First-principles data

- Hf-substituted anatase TiO2 (4 Hf on Ti sites per 8 formula units), SQS, no configurational averaging, zero stress, space group: P21, axes: ideal anatase cell, a ≤ b: PBEsol on r²SCAN+rVV10 geometries (remark: not checked against measurements) mean Born effective charge of Hf along a 5.55 e, mean Born effective charge of Hf along b 5.55 e, mean Born effective charge of Hf along c 5.39 e, mean Born effective charge of Ti along a 6.07 e, mean Born effective charge of Ti along b 6.07 e, mean Born effective charge of Ti along c 5.06 e
- 8-formula-unit SrTiO3 perovskite supercell with 1 Hf substituted for Ti, stress-free, space group R3, pseudocubic axes a ≤ b ≤ c: PBEsol on r²SCAN+rVV10 geometries (remark: not checked against measurements) mean Born effective charge of Hf along a 6.51 e, mean Born effective charge of Hf along b 6.51 e, mean Born effective charge of Hf along c 6.51 e, mean Born effective charge of O along a -3.07 e, mean Born effective charge of O along b -3.07 e, mean Born effective charge of O along c -3.07 e
- anatase TiO2 with 3 Hf for Ti in 8 formula units, one quasi-random cell, stress-free, space group P2, the ideal anatase cell's axes a ≤ b: PBEsol on r²SCAN+rVV10 geometries (remark: not checked against measurements) mean Born effective charge of Hf along a 5.89 e, mean Born effective charge of Hf along b 5.89 e, mean Born effective charge of Hf along c 5.36 e, mean Born effective charge of Ti along a 6.11 e, mean Born effective charge of Ti along b 6.11 e, mean Born effective charge of Ti along c 5.32 e